With r2SCAN, we obtain for CsCl-type OsAl(110) + 1 adsorbed C atom per cell (lateral cell area of 102 Å²) (remark: the bare face reconstructs in this cell) an average Al–C bond length between deposited atoms and the substrate of 2.16 Å and an average Os–C bond length between deposited atoms and the substrate of 1.91 Å.
With LAK on r²SCAN geometries, we obtain for an In atom (bonded to 5 O; 3.82 Å from the defect) at interstitial H (charge -1; as H on metal; nearest metals Zn at 1.7 Å, Zn at 1.7 Å, Zn at 2.6 Å, Zn at 2.8 Å and Zn at 3.3 Å) in amorphous-phase InGaZnO₄ (remark: such values missed their lab check, which had only other elements; a learned potential made the glass; usually not the lowest form at this charge; includes a lasting rearrangement of the glass) an indium-115 quadrupolar coupling C_Q of -209 MHz.
Calculations on the gas-phase oxidative addition CoCp(CO) + H2O → CoHCp(OH)(CO) with ωB97X-D3(BJ) yield a molar reaction entropy Δ_rS at T = 298 K and p = 1 bar of -160.9 J/(mol K) and a zero-point energy correction to the reaction enthalpy of 5.9 kJ/mol.
With HSE06, we obtain for N on O's site in amorphous In-Zn oxide (In:Zn = 1:1) (at an O site originally bonded to Zn at 1.96 Å, In at 2.02 Å, In at 2.14 Å) (remark: a learned potential made the glass; not checked against measurements, and a related check on crystals missed; a single hole may be bound too weakly; one site in one model) an effective electron–electron correlation energy U of 0.35 eV.
With r²SCAN + T-matrix and Boltzmann transport, we obtain for S on As's site in zinc-blende AlAs (space group F-43m) (charge +1, no free-carrier scattering, 1e20 defects/cm³) (remark: this method missed its lab check on dopants that give free carriers) a lattice thermal conductivity κ_L at 300 K in the mass-only approximation for defect scattering of 66.6 W/m-K.
Calculations on an O atom (bonded to 3 In and 1 Ga; 3.96 Å from the defect) at interstitial H (charge +1; as a hydroxyl; nearest metals Zn at 2.4 Å, In at 2.6 Å, Ga at 2.6 Å, In at 2.7 Å and In at 2.8 Å) in a-InGaZnO (In:Ga:Zn = 10:1:1) with LAK on r²SCAN geometries (remark: such values missed their lab check; a learned potential made the glass) yield a nuclear quadrupole coupling constant C_Q of ¹⁷O of 2.64 MHz.
With DD-RSH-CAM, we obtain for W substituting for Ge in GeSi₃ (space group P4̄m2, #115) (chemically ordered alloy) (remark: a charge may not be stable; this method missed its lab check) a maximum stable charge state of 0.00 e and a lowest charge state that is stable of -1 e.
Calculations on a 3-layer stack of H-MoTe2 in AbA BcB AbA stacking (stacking listed bottom to top, anions in uppercase, symmetric dual-gate doping, electronic temperature 300 K, fixed atomic positions, step = top minus bottom vacuum potential, both extrapolated to the midplane between the outermost atoms) with r²SCAN+rVV10 (remark: this method missed its lab check) yield a potential step ΔV at 3×10¹³ cm⁻² electron doping of 0.0 mV.
With scalar-relativistic r²SCAN, we obtain for a single gas-phase pair of neutral Br and Bi atoms (lowest-energy state found, μ > 0 for Bi(δ+) polarity) a dipole at 0.8 Å internuclear separation of -2.85 D, a dipole at 0.9 Å internuclear separation of -2.34 D, a dipole at 1 Å internuclear separation of -2.07 D, a dipole at 1.1 Å internuclear separation of -2.02 D, a dipole at 1.2 Å internuclear separation of -2.10 D and a dipole at 1.3 Å internuclear separation of -2.21 D.
With ωB97X-D3(BJ), we obtain for gaseous RuF3(OH) (name: trifluoro(hydroxo)ruthenium) (remark: a ground state's spin is unsure) a zero-point vibrational energy (ZPVE) of 0.554 eV, a harmonic wavenumber of the lowest-frequency vibration of 68 1/cm and a highest normal-mode frequency (harmonic) of 3813 1/cm.
Calculations on the gas-phase reaction LuBr₃⁻ → LuBr₂⁻ + Br with ωB97M-V//ωB97X-D3(BJ) (remark: not checked against measurements) yield a D(0 K) of 4.14 eV.
With r²SCAN+rVV10, we obtain for one Zn atom on a perfect hexagonal SiO₂ bilayer sheet without a substrate (remark: not checked against measurements) an energy barrier for passing through the monolayer from the landing site of 0.96 eV.